Simulation summary

Compound, Space group, System, Functional, Result
InPS2Te2, C2, -1% biaxial strain in the (001) plane, PBE+D3(BJ), elastic strain energy 0.635 meV/atom; mean biaxial stress (tension positive) -0.327 GPa
AlP, P63/mmc, -, DFT-LDA, volume 23.8 Å³ per atom